Calculated properties

Within MS-B86bl, the (10-10) surface of hexagonal ZrRuAl in P-62m (21.0 Å thin film) (remark: doubtful: it includes the strain energy of another functional's geometry) is found to have a surface formation energy of 1.89 J/m². The (001) surface of TaNb4Se2S2 in C2/m (20.8 Å film) was studied in rev-vdW-DF2 (remark: doubtful: it includes the strain energy of another functional's geometry), where its surface formation energy equals 0.92 J/m².